DFT results

Crystal, Case, Functional, Remark, ε(+2/0) − E_VBM (monoclinic HfO₂) [eV]
Si on Hf's site near the interface of monoclinic HfO2(001) on amorphous SiO2, "1.3 Å from interface 1 on the m-HfO₂ side, 7-fold O-coordinated site", HISS, one site in one model; involves a charge at which the stack's own anions bond to each other; the same calculation in HSE06 missed its lab check, 1.70